DFT results

Compound  System  Theory  Minimum C–F interatomic distance in charge state +2 [Å]  Minimum C–F interatomic distance in charge state 0 [Å]  Minimum C–F interatomic distance in charge state -1 [Å]  Minimum C–F interatomic distance in charge state -2 [Å]
α-AlF<sub>3</sub>  C interstitial  HSE06  1.33  1.29  1.40  1.69